Computed values

| crystal | symmetry | system | theory | ionization potential [eV] |
|---|---|---|---|---|
| MgS2 | Pa-3 | (001) surface, 15.2 Å film | DFT-LDA | 5.7 |
| AcCuF6 | R-3m | (11-20)-oriented surface, 10.7 Å film | DFT (PBEsol) | 8.6 |